Calculated properties

Formula & Symmetry & System & Theory & Remark & Result \\
\hline
amorphous In-Ga-Zn oxide (In:Ga:Zn = 3:1:2) & - & O atom (bonded to 2 In and 1 Ga; 3.52 Å from the defect) at an O vacancy (charge +2; the missing O was bonded to 1 In, 1 Ga and 2 Zn; nearest metals Ga at 1.9 Å, In at 2.4 Å, Zn at 2.4 Å, Zn at 2.9 Å and Zn at 3.0 Å) & r²SCAN & such values missed their lab check; a learned potential made the glass; includes a lasting rearrangement of the glass & quadrupole coupling C_Q of ¹⁷O 5.22 MHz; field-gradient asymmetry η 0.29 \\
NbAl$_3$ & I4/mmm, tetragonal & point defect W$_{\mathrm{Al}}$, Al site, Wyckoff position 4d, Al3Ti-type (D0_22) & PBEsol & not checked against measurements & formation energy relative to that of W's most stable site (extreme Al-rich limit, where a native defect costs no energy) 4.17 eV; formation energy relative to that of W's most stable site (extreme Nb-rich limit, where a native defect costs no energy) 0.16 eV; formation energy relative to that of W's most stable site (chemical potentials midway between their two extremes) 2.12 eV \\
WSi$_2$ & I4/mmm, tetragonal & [100](010) slip, interplanar spacing 1.61 Å at the slip plane & RPBE on r2SCAN geometries & not checked against measurements & unstable stacking fault energy (relaxed only along the normal) 2184 mJ/m² \\
rearranged form of bare monoclinic HfO2(001), after replacing 2.8 O per nm² by S & - & A = 1.05 nm² per surface cell & r2SCAN+rVV10 & from a provisional projection & mean ICOHP of the intact back bonds to O before the modification (surface Hf bonded to 1 S of the added atoms) -4.99 eV; mean ICOHP of the intact back bonds to O after the modification (surface Hf bonded to 1 S of the added atoms) -5.00 eV \\
amorphous phase of In-Ga-Zn-O with 10:1:1 cation stoichiometry & - & H atom (neighbours In at 1.81 Å (which has 5 O), In at 1.88 Å (4 O); nearest O at 2.61 and 2.64 Å) at an O vacancy holding two H (charge 0; as two H on metals; the missing O was bonded to 4 In; nearest metals In at 2.1 Å, In at 2.2 Å, In at 2.3 Å, In at 2.3 Å and In at 3.4 Å) & r²SCAN & such values missed their lab check, which had only other elements; a learned potential made the glass & quadrupole coupling C_Q of ²H 0.074 MHz; field-gradient asymmetry η 0.15 \\
transition structure for formation of CoH(CO)$_3$ and AlH$_2$(CH$_2$CHCH$_2$) via gas-phase ligand exchange of Co(CH$_2$CHCH$_2$)(CO)$_3$ with AlH$_3$ & - & singlet-state reaction & ωB97X-D3(BJ) & - & Co-C distance (breaking bond) 2.06 Å; Co-C Mayer bond order (breaking bond) 0.97; Al-H distance (breaking bond) 1.63 Å; Al-H Mayer bond order (breaking bond) 0.80; Co-H distance (forming bond) 2.34 Å; Co-H Mayer bond order (forming bond) 0.10 \\
gas-phase reaction BCl3(CO) → BCl3 + CO & - & - & ωB97M-V//PBE0-D3(BJ) & this method missed its lab check & bond dissociation enthalpy at 298 K -20.3 kJ/mol; Gibbs energy of reaction at 298 K and 1 bar -63 kJ/mol; Gibbs energy of reaction at 500 K and 1 bar -92 kJ/mol; Gibbs energy of reaction at 700 K and 1 bar -121 kJ/mol \\
rutile TiO2 & - & (110) film at -3% biaxial strain, space group Imma & r2SCAN+rVV10 & not checked against measurements; functionals give different space groups & mean bond length of Ti 1.913 Å; shortest bond of Ti 1.839 Å; effective coordination number of Ti 5.7; largest displacement of Ti from its ideal site 0.21 Å; largest displacement of O from its ideal site 0.05 Å \\
the reaction H2O* + Cl* → HCl* + OH* on Si-terminated NiSi2(111) & - & - & harmonic transition-state theory on optB88-vdW//rev-vdW-DF2 & the same calculation in rev-vdW-DF2 missed its lab check on barriers & log10 of the backward rate constant in s⁻¹ (300 °C, per site at unit coverages) 11.2 \\
a-Ga$_2$O$_3$ & - & Ga atom (bonded to 5 O at 1.88 to 1.98 Å), melt-quench model no. 1, without defects & r2SCAN with semicore states & such values missed their lab check; a learned potential made the glass; the sign means little, as η is near 1 & quadrupole coupling C_Q of ⁷¹Ga 19.6 MHz \\
Zr(NEtMe)4 adsorbed on amorphous Si3N4 with 4.3 NH2 and 4.3 NH per nm² & - & coverage 0.43 per nm², intact & r2SCAN+rVV10 & one small patch, and a learned potential made the glass; the surface is metastable, as it has a lower form; a bond of the surface opens & net Bader charge on the adsorbate -0.04 e; vacuum level shift on adsorption -0.09 eV \\
α-GaN & - & point defect W$_{\mathrm{i}}$, charge +3, spin 1/2, about Cs symmetry, nucleus: Ga with 3 N at 1.94 to 1.95 Å, 1 W at 2.40 Å and 5 Ga at 2.48 to 2.56 Å, part of the defect, 2.4 Å from the atom with the most spin & HSE06 & the isotropic part lacks core polarization & principal ⁶⁹Ga hyperfine value (smallest in size) -499 MHz; principal ⁶⁹Ga hyperfine value (middle in size) -502 MHz; principal ⁶⁹Ga hyperfine value (largest in size) -535 MHz \\
zinc-blende InP & F-43m, cubic & point defect V$_{\mathrm{P}}$, charge 0, spin 1/2, about D2d symmetry, nucleus: In with 3 P at 2.57 to 2.65 Å, with the most spin, mean of 4 alike & HSE06 & this charge is never the stable one; a mean over unlike nuclei or directions & net spin on the atom (in its Voronoi cell) 0.127 electrons; net s spin on the atom (in its PAW sphere) 0.036 electrons; net p spin on the atom (in its PAW sphere) 0.058 electrons; net d spin on the atom (in its PAW sphere) 0.007 electrons \\
amorphous phase of In-Ga-Zn-O with 4:2:3 cation stoichiometry & - & In atom (bonded to 6 O; 2.65 Å from the defect) at an O vacancy holding one H (charge -1; as H on metal; the missing O was bonded to 1 In, 1 Ga and 1 Zn; nearest metals Ga at 1.4 Å, In at 1.8 Å, Zn at 2.2 Å, In at 3.2 Å and Zn at 3.3 Å) & r²SCAN & not checked against measurements; a learned potential made the glass; it may ionize in a larger cell; metals trap two of the electrons, and in HSE06 such forms are almost never as stable as charge +1; without the cell's charged background, about 0.2 eV higher per unit of positive charge; with the core hole its sign may differ & initial-state In 1s binding-energy shift (relative to its element's mean in the defect-free film) -0.11 eV; initial-state In 1s binding-energy shift (relative to the same atom without the defect) 0.29 eV \\
cyclo[CH$_2$CH$_2$CH$_2$CH$_2$CH$_2$CH$_2$CH$_2$CH$_2$]* on Si-terminated IrSi(011) (lattice axes b < a < c) & - & - & optB88-vdW//rev-vdW-DF2 & the same calculation in rev-vdW-DF2 missed its lab check on binding energies & harmonic free energy of adsorption at 10 Pa (200 °C) 0.44 eV; harmonic free energy of adsorption at 10 Pa (300 °C) 0.69 eV; harmonic free energy of adsorption at 10 Pa (400 °C) 0.93 eV \\
hydroxylated wurtzite ZnO(0001) (5.6 bridging OH/nm²) & - & reaction SiMe3(NMe2) → SiMe3* + NMe2* (SiMe3(NMe2) = (dimethylamino)trimethylsilane), slab cell with a surface area of 1.08 nm² & rev-vdW-DF2//r2SCAN+rVV10 & r2SCAN+rVV10 missed its lab check on barriers; includes a rearrangement of the surface; the polar slab has an unscreened field; the saddle may be that of another motion & activation barrier (from the adsorbed state) 0.51 eV \\
formation of MoOCl$_2$* and OH* from MoO(OH)Cl$_2$* on the Mo/N-terminated (001) facet of β-phase Mo$_2$N & - & - & harmonic transition-state theory on r2SCAN+rVV10//rev-vdW-DF2 & the same calculation in rev-vdW-DF2 missed its lab check on barriers; may include the slab's own magnetism & log10 of the forward rate constant in s⁻¹ (200 °C) 2.7; log10 of the forward rate constant in s⁻¹ (300 °C) 4.6; log10 of the forward rate constant in s⁻¹ (400 °C) 6.0; log10 of the backward rate constant in s⁻¹ (300 °C, per site at unit coverages) 11.9 \\
H interstitial near the SiO$_2$–Si(110) interface & - & 0.2 Å into the Si from interface 1, bonded to 1 Si at charge +1, bonded to 1 Si at charge -1, Fermi level at the VBM of Si, against H2 molecules & HSE06 & one site in one model; not checked against measurements & formation energy (charge +1) 0.24 eV; formation energy (charge 0) 1.64 eV \\
the reaction CH3OH* → CH3* + OH* on Mo(110) precovered with 6.2 Br per nm² & - & 1.12 nm² cell & harmonic transition-state theory on rev-vdW-DF2 & this method missed its lab check on clean surfaces' barriers; a structure isn't fully relaxed & log10 of the forward rate constant in s⁻¹ (200 °C) -0.4; log10 of the forward rate constant in s⁻¹ (300 °C) 2.0; log10 of the forward rate constant in s⁻¹ (400 °C) 3.8; log10 of the backward rate constant in s⁻¹ (300 °C, per site at unit coverages) -10.6; log10 of the reaction probability per collision from the gas (300 °C, if the layer doesn't block it) -7.9 \\
thermal Ru ALD on Ru(0001) (Ru(acac)3 + NH$_3$) & - & doses: 10 Pa for 2 s then 100 Pa for 10 s, with 5 s purges, acac: acetylacetonate & a mean-field microkinetic model on optB88-vdW//rev-vdW-DF2 (worse than guessing on published processes) & this model missed its lab check; the model has no sink for the precursor's carbon, so any that stays limits growth; self-limited growth, with solid C favoured & net Ru growth per cycle (400 °C) 0.91 atoms/nm² \\
F substituting for O in a stack of orthorhombic Hf$_{0.5}$Zr$_{0.5}$O$_2$ sandwiched between TiN(111) electrodes & - & interface #1, 1.1 Å from the electrode's outermost atomic layer, first shell of 3 Ti and 1 Zr, 6.3×10¹³/cm² & LAK & one site in one model; includes another atom's leaving its site; far spins add noise; not checked against measurements & formation energy at the electrode's Fermi level (against F2 molecules and O2 molecules) 0.52 eV \\
gaseous TaCl(OEt) & - & name: chloro(ethoxo)tantalum & binary-encounter-Bethe (BEB) theory on Hartree-Fock orbitals with an ωB97M-V threshold & not checked against measurements; Hartree-Fock's electronic state may differ from DFT's; a ground state's spin is unsure; spin-contaminated & total electron-impact ionization cross section at 50 eV 14.1 Å²; total electron-impact ionization cross section at 70 eV 14.8 Å²; total electron-impact ionization cross section at 100 eV 14.4 Å²; total electron-impact ionization cross section at 200 eV 11.4 Å²; total electron-impact ionization cross section at 500 eV 6.70 Å²; total electron-impact ionization cross section at 1000 eV 4.06 Å² \\
Ge(100)(2×1) with two Br atoms per dimer (one on each Ge) & - & etch step (*Ge)2(*GeBr)GeBr + Br2(g) → (*Ge)2GeBr2 + *GeBr2 (Br2 breaking the Ge-Ge dimer bond), 1.28 nm² slab model & r2SCAN+rVV10 & - & zero-point correction to the activation barrier (from the adsorbed state) 0.00 eV; zero-point correction to the transition-state energy (relative to the separated reactants) 0.00 eV; zero-point correction to the adsorption energy before reaction 0.01 eV; zero-point correction to the reaction energy (from the separated reactants to the product) 0.02 eV \\
dissociative ionization of gaseous MoH(CO)3 into Mo(CO)3 + H⁺ + 2 e⁻ by electron impact & - & - & B2GP-PLYP-D3(BJ)//ωB97X-D3(BJ) & not checked against measurements & thermochemical threshold energy at 0 K 15.08 eV \\
the gas-phase dissociative ionization e⁻ + Si(NMe2)3(NEtMe) → Si(NMe2)3⁺ + NEtMe + 2 e⁻ & - & - & r2SCAN-D4//ωB97X-D3(BJ) & not checked against measurements & thermochemical threshold energy at 0 K 8.81 eV \\
dissociative electron ionisation of an isolated CrOBr$_2$ molecule into CrOBr⁺, atomic bromine and 2 outgoing electrons & - & - & CCSD(T)//ωB97X-D3(BJ) & not checked against measurements; some of this molecule's thresholds have a large triples correction; spin-contaminated; a ground state's spin is unsure & thermochemical threshold energy at 0 K 12.16 eV \\
alpha-Al$_2$O$_3$ & R-3c, rhombohedral & Y$_{\mathrm{Al}}$–H$_{\mathrm{i}}$ complex, charge -1, C3 symmetry, local vibrational mode: the highest of 2, an asymmetric Al-H-Y stretch & HSE06 at r2SCAN's lattice & rough, as the stretch pulls hard on its neighbours & harmonic wavenumber 2455 cm-1 \\
(OH + H)/GaAs(110) at full coverage (one OH atop each surface Ga, one H atop each surface As) & - & band of the Ga-O stretch of OH bonded to Ga (mixed with the motion of the slab's own bonds; 6 modes per cell), A$_{cell}$ = 1.4 nm² & rev-vdW-DF2 & - & mean length of the stretching bonds 1.837 Å \\
bare Cu(111) & - & reaction HfCp(NMe2)3 → C11H22HfN3* + H* (by C-H scission; HfCp(NMe2)3 = (cyclopentadienyl)tris(dimethylamido)hafnium) at a full inhibitor layer of 1,3-dimethylimidazol-2-ylidene (bound by IMe → C5H7N2* + ½ H2; 3.4 per nm²), less one molecule per cell,, 1.48 nm² cell, gas at 10 Pa & transition-state theory on rev-vdW-DF2//r2SCAN+rVV10 & not checked against measurements; a higher saddle may lie on the way; a product has no bond to the surface, and might desorb; an unconfirmed saddle; assumes that the H is carried off; the inhibitors move aside, over an unknown barrier; with estimated vibrations & log10 of the net rate per site in s⁻¹, ignoring competing reactions (150 °C) -13.6; log10 of the net rate per site in s⁻¹, ignoring competing reactions (250 °C) -11.5; log10 of the net rate per site in s⁻¹, ignoring competing reactions (350 °C) -10.1 \\
amorphous InGaZnO4 of low density (5.24 g/cm³) & - & O atom (neighbours Ga at 1.81 Å (which has 3 O), Ga at 1.94 Å (5 O), In at 2.11 Å (5 O); 4.58 Å from the defect) at an O vacancy holding one H (charge 0; as H on metal; the missing O was bonded to 1 In and 2 Zn; nearest metals Zn at 1.9 Å, In at 2.4 Å, Zn at 2.9 Å, Ga at 3.1 Å and Ga at 3.4 Å) & HSE06 on r2SCAN geometries & a learned potential made the glass; the structure isn't a minimum in HSE06; this form is never the stable one in HSE06 & net s spin on the atom (in its PAW sphere) 0.004 electrons; net p spin on the atom (in its PAW sphere) 0.053 electrons \\
polar orthorhombic (Pca21) HfO2 with La on 3.12% of the cation sites and Nb on 3.12% of the cation sites & - & stress-free, one quasi-random Hf30LaNbO64 cell, uniform polarization reversal with the polar and spacer layers swapping roles & r2SCAN+rVV10 & - & mean travel of the anions relative to the cations 0.571 Å; effective charge of an anion over its travel -1.95 e \\
the Ti-terminated C49 TiSi2(010) / 8 F atoms per nm² / Si2-terminated C49 TiSi2(010) junction & - & listed from the bottom up, close-packed rows parallel & r²SCAN & an idealized interface & net Bader charge per area of the F -6.1 e/nm² \\